ZnBi2TiO6 [P4/mmm] by DFT (PBE) => volume per atom 12 Å³ per atom
tetragonal ordered Al0.5Ga0.5P [P-4m2], -1.5% [110] uniaxial strain by GFN1-xTB (tight binding) => minimum optical phonon frequency ω_min at the Γ point (imaginary modes negative) 105.1 cm^-1